Task: estimate the DFT-PBEsol result for the Ta<sub>W</sub> defect (next to 6 Ti and 8 W) in W<sub>5</sub>Ti<sub>2</sub> (space group R-3m) (dopant: Ta, 5%).
Answer: average DOS within approximately ±0.4 eV of the Fermi level 0.859 states/eV per atom

Task: estimate the r2SCAN+D3(BJ) result for the Sc<sub>Mo</sub> defect (next to 3 S and 3 Se) in ordered MoVS<sub>2.5</sub>Se<sub>1.5</sub> (space group P1) (site fraction 1/4) (remark: doubtful: the cells may be in different spin or electronic states, so their differences needn't come from the stated change).
Answer: average DOS within approximately ±0.4 eV of the Fermi level 0.420 states/eV per atom

Q: What does BEEF-vdW give for CoCrTi<sub>2</sub> (space group P4/mmm)?
A: The average DOS within approximately ±0.4 eV of the Fermi level is 1.002 states/eV per atom.

Q: What does DFT (LDA) give for the Vac<sub>Si</sub><sup>×</sup> defect in Ni<sub>4</sub>Ca<sub>3</sub>Si<sub>4</sub> (space group I-43m) (33-atom simulation cell)?
A: The average DOS within approximately ±0.4 eV of the Fermi level is 0.519 states/eV per atom.

Q: What does r2SCAN+D3(BJ) give for the Sb<sub>Se</sub> defect (next to 1 Hf and 2 Ta) in TaHf<sub>2</sub>TiSe<sub>8</sub> (space group C2/m) (site fraction 1/24)?
A: The average DOS within approximately ±0.4 eV of the Fermi level is 0.328 states/eV per atom.

Q: What does r2SCAN+D3(BJ)-ATM give for V substituting for Pt (next to 6 Se) in PtSeTe (space group C2/m) (1 in 12)?
A: The average DOS within approximately ±0.4 eV of the Fermi level is 0.294 states/eV per atom, the DOS spin polarization near E<sub>F</sub> is 17.17 %, the net spin magnetisation per cell is 2.239 μ_B and the largest single-site spin moment (m<sub>max</sub>) is 2.055 μ_B.

Q: What does DFT-HSE06 give for the Nb<sub>Ti</sub> defect (next to 6 Al, 2 Cu and 4 Ti) in Al<sub>5</sub>CuTi<sub>6</sub> (space group Cmmm) (site fraction 1/18)?
A: The average DOS within approximately ±0.4 eV of the Fermi level is 0.604 states/eV per atom.

Q: What does DFT-PBEsol give for the Se<sub>As</sub> defect in Cu<sub>3</sub>AsS<sub>4</sub> (space group Pmn2<sub>1</sub>) (site fraction 1/4)?
A: The average DOS within approximately ±0.4 eV of the Fermi level is 0.336 states/eV per atom.

Q: What does optB88-vdW give for CoRu<sub>3</sub>Ca<sub>2</sub>B<sub>4</sub> (space group P-4m2)?
A: The average DOS within approximately ±0.4 eV of the Fermi level is 0.455 states/eV per atom.

Q: What does HSEsol give for the Vac<sub>Bi</sub><sup>×</sup> defect in Bi<sub>4</sub>SnCa<sub>2</sub> (space group I4/mmm) (28-atom simulation cell)?
A: The average DOS within approximately ±0.4 eV of the Fermi level is 0.410 states/eV per atom.

Q: What does r2SCAN+SOC give for In7Sn5 (space group Pmm2)?
A: The average DOS within approximately ±0.4 eV of the Fermi level is 0.429 states/eV per atom.

Task: estimate the r2SCAN+D3(BJ) result for Zr3V3C (space group Fd-3m).
Answer: average DOS within approximately ±0.4 eV of the Fermi level 1.223 states/eV per atom

Q: What does AM05 give for V2AlC MAX phase (space group P63/mmc)?
A: The average DOS within approximately ±0.4 eV of the Fermi level is 0.545 states/eV per atom.

Task: estimate the DFT-r2SCAN result for Co<sub>6</sub>Mn<sub>2</sub>TiAs<sub>6</sub> (space group R-3).
Answer: average DOS within approximately ±0.4 eV of the Fermi level 0.671 states/eV per atom, DOS spin polarization near E<sub>F</sub> -12.87 %, largest single-site spin moment (m<sub>max</sub>) 3.959 μ_B and energy relative to the composition-weighted average of TiCo<sub>2</sub>As<sub>2</sub> and MnCo<sub>2</sub>As<sub>2</sub> in their P-3m1 forms 0.903 meV per atom

Task: estimate the DFT-HSE06 result for AuIr<sub>3</sub>Y<sub>4</sub> (space group P4/mmm).
Answer: average DOS within approximately ±0.4 eV of the Fermi level 0.416 states/eV per atom, arithmetic mean of the Voigt and Reuss shear moduli 45.08 GPa, Young's modulus (Voigt–Reuss–Hill average) 120.6 GPa, elastic stiffness coefficient c<sub>11</sub> 158.1 GPa, elastic stiffness coefficient c<sub>12</sub> 113.5 GPa and elastic stiffness coefficient c<sub>13</sub> 91.73 GPa

Q: What does r2SCAN+SOC give for the In<sub>Sc</sub> defect in ZrSc<sub>2</sub>N<sub>2</sub> (space group R-3m) (site fraction 1/14)?
A: The average DOS within approximately ±0.4 eV of the Fermi level is 0.495 states/eV per atom.